## La<sub>5</sub>Co<sub>2</sub>Sn (No. 140)
DFT-r2SCAN results
mean La Bader volume: 26.9 Å3
mean Co Bader volume: 25.3 Å3
mean Sn Bader volume: 41.7 Å3

## Hf<sub>2</sub>Se<sub>3</sub> (No. 11)
DFT-r2SCAN results
mean Hf Bader volume: 14.2 Å3
mean Se Bader volume: 29.3 Å3

## PaOBr<sub>2</sub> (No. 160)
r2SCAN+rVV10 results
mean Pa Bader volume: 18.0 Å3
mean O Bader volume: 11.0 Å3
mean Br Bader volume: 32.8 Å3

## PaMn2Si2C (P4/mmm)
DFT-r2SCAN results
mean Pa Bader volume: 19.3 Å3
mean Mn Bader volume: 10.2 Å3
mean Si Bader volume: 16.2 Å3
mean C Bader volume: 10.3 Å3

## BaLa5S8 (I-4)
DFT-r2SCAN results
mean Ba Bader volume: 23.9 Å3
mean La Bader volume: 21.1 Å3
mean S Bader volume: 27.3 Å3

## BaCeUS<sub>6</sub> (No. 163)
r2SCAN+rVV10 results
mean Ba Bader volume: 28.7 Å3
mean Ce Bader volume: 18.7 Å3
mean U Bader volume: 17.4 Å3
mean S Bader volume: 33.5 Å3

## ordered Sr<sub>0.5</sub>Ca<sub>0.5</sub>Zn (No. 123)
DFT-r2SCAN results
mean Sr Bader volume: 21.0 Å3
mean Ca Bader volume: 16.4 Å3
mean Zn Bader volume: 35.0 Å3

## ScCo<sub>3</sub>Si<sub>2</sub> (No. 191)
DFT-r2SCAN results
mean Sc Bader volume: 10.7 Å3
mean Co Bader volume: 13.6 Å3
mean Si Bader volume: 12.0 Å3

## Ti<sub>5</sub>NbZn<sub>2</sub> (No. 139)
DFT-r2SCAN results
mean Ti Bader volume: 13.4 Å3
mean Nb Bader volume: 24.8 Å3
mean Zn Bader volume: 20.0 Å3

## Ta4FeSi (P4/mcc)
DFT-r2SCAN results
mean Ta Bader volume: 16.2 Å3
mean Fe Bader volume: 14.3 Å3
mean Si Bader volume: 16.8 Å3

## CaCo<sub>2</sub>B<sub>6</sub> (No. 71)
DFT-r2SCAN results
mean Ca Bader volume: 11.2 Å3
mean Co Bader volume: 9.5 Å3
mean B Bader volume: 8.1 Å3

## C<sub>23</sub>H<sub>29</sub>O<sub>4</sub>P (No. 1)
r2SCAN+rVV10 results
mean C Bader volume: 10.3 Å3
mean H Bader volume: 7.0 Å3
mean P Bader volume: 4.2 Å3
mean O Bader volume: 16.3 Å3

## Ag<sub>2</sub>SnCl<sub>4</sub> (No. 141)
r2SCAN+rVV10 results
mean Ag Bader volume: 19.7 Å3
mean Sn Bader volume: 21.2 Å3
mean Cl Bader volume: 26.5 Å3

## NbMoB<sub>2</sub> (No. 26)
DFT-r2SCAN results
mean Nb Bader volume: 12.0 Å3
mean Mo Bader volume: 13.5 Å3
mean B Bader volume: 8.9 Å3

## HfNiPtZn (No. 119)
DFT-r2SCAN results
mean Hf Bader volume: 12.4 Å3
mean Ni Bader volume: 13.5 Å3
mean Pt Bader volume: 21.1 Å3
mean Zn Bader volume: 12.4 Å3

## Mg<sub>8</sub>Ag<sub>6</sub>Al (No. 148)
DFT-r2SCAN results
mean Mg Bader volume: 8.0 Å3
mean Ag Bader volume: 37.6 Å3
mean Al Bader volume: 14.8 Å3

## C<sub>17</sub>H<sub>15</sub>NO<sub>3</sub> (No. 2)
r2SCAN+rVV10 results
mean C Bader volume: 9.7 Å3
mean H Bader volume: 6.6 Å3
mean O Bader volume: 15.9 Å3
mean N Bader volume: 13.4 Å3

## Cs<sub>2</sub>PbZrO<sub>4</sub> (No. 59)
DFT-r2SCAN results
mean Cs Bader volume: 35.5 Å3
mean Pb Bader volume: 27.9 Å3
mean Zr Bader volume: 12.9 Å3
mean O Bader volume: 18.9 Å3

## PdSnTe<sub>4</sub> (No. 10)
r2SCAN+rVV10 results
mean Pd Bader volume: 18.7 Å3
mean Sn Bader volume: 22.1 Å3
mean Te Bader volume: 30.9 Å3

## V<sub>2</sub>CoB<sub>2</sub> (No. 127)
DFT-r2SCAN results
mean V Bader volume: 8.5 Å3
mean Co Bader volume: 11.2 Å3
mean B Bader volume: 9.2 Å3

## BiCrIrO<sub>6</sub> (No. 102)
r2SCAN+U results
mean Bi Bader volume: 13.4 Å3
mean Cr Bader volume: 7.8 Å3
mean Ir Bader volume: 11.9 Å3
mean O Bader volume: 11.8 Å3

## SrAg2Sn2 (C2/m)
DFT-r2SCAN results
mean Sr Bader volume: 21.1 Å3
mean Ag Bader volume: 24.0 Å3
mean Sn Bader volume: 29.7 Å3

## ScAl<sub>3</sub>C<sub>3</sub> (No. 194)
DFT-r2SCAN results
mean Sc Bader volume: 9.3 Å3
mean Al Bader volume: 4.3 Å3
mean C Bader volume: 19.6 Å3

## UOs<sub>4</sub>P<sub>12</sub> (No. 204)
DFT-r2SCAN results
mean U Bader volume: 19.4 Å3
mean Os Bader volume: 16.2 Å3
mean P Bader volume: 15.0 Å3